First-principles data

| compound | symmetry | system | functional | remark | lower limit of the stable charge states [e] |
|---|---|---|---|---|---|
| zircon (ZrSiO<sub>4</sub>) | - | Ge substituting for Zr (Ge<sub>Zr</sub>) | DD-RSH-CAM | a further charge may be stable | -2 |
| rhombohedral yttrium oxyfluoride | R-3m, #166 | Bi substituting for Y (Bi<sub>Y</sub>) | HSE06 hybrid DFT | a further charge may be stable | 0.00 |
| GaAlSb2 | P-4m2 | Ru on Ga's site, an ordered alloy | HSE06 hybrid DFT | a charge may not be stable | -2 |
| orthorhombic antimony triselenide | Pnma, #62 | interstitial Pd (Pd<sub>i</sub>) | r²SCAN+rVV10 with HSE06 band edges | a lower state may be missing; a further charge may be stable | -2 |
| corundum-type gallium(III) oxide | - | interstitial Au (Au<sub>i</sub>) | r²SCAN with HSE06 band edges | a further charge may be stable; a lower state may be missing; a charge may not be stable | -1 |
| HZO (HfZrO<sub>4</sub>) | P2<sub>1</sub>, #4 | Ta substituting for Hf (Ta<sub>Hf</sub>), an ordered alloy | r²SCAN with HSE06 band edges | a further charge may be stable; the carriers may be the host's own; a charge may not be stable; this method missed its lab check | -5 |
| In<sub>3</sub>AlAs<sub>4</sub> | P-43m, #215 | K substituting for In (K<sub>In</sub>), an ordered alloy | HSE06 hybrid DFT | a further charge may be stable; a charge may not be stable | -2 |
| Mg<sub>3</sub>CdTe<sub>4</sub> | P-43m, #215 | Nb substituting for Mg (Nb<sub>Mg</sub>), an ordered alloy | HSE06 hybrid DFT | - | 0.00 |